First-principles data

gaseous SnCl3(NEtMe), name: trichloro(ethylmethylamido)tin; PBE0-D3(BJ)//ωB97X-D3(BJ) (remark: not checked against measurements); vertical ionization energy 8.75 eV; electron affinity at the fixed neutral geometry 0.59 eV; adiabatic electron affinity E<sub>ea</sub> 2.00 eV; anion vertical detachment energy 3.18 eV